Calculated properties

RbNaTl2Te4 (I422)
functional: r2SCAN+rVV10
volume: 33.9 Å³/atom

MnNiPdZn2 (P2/m)
functional: r2SCAN meta-GGA
volume: 13.2 Å³/atom

Li2ZnS2 (P-4m2)
functional: r2SCAN+rVV10
volume: 16.7 Å³/atom

LaNi4CuSb3 (Cmcm)
functional: r2SCAN meta-GGA
volume: 17.9 Å³/atom

strontium hydroxyfluoride (P63mc)
functional: r2SCAN+rVV10
volume: 12.9 Å³/atom

Te6ICl2 (Cm)
functional: r2SCAN+rVV10
volume: 33.9 Å³/atom

Na2BeSnS4 (Pc)
functional: r2SCAN meta-GGA
volume: 22.8 Å³/atom

Mn4FeAl8 (Immm)
functional: r2SCAN meta-GGA
volume: 13.8 Å³/atom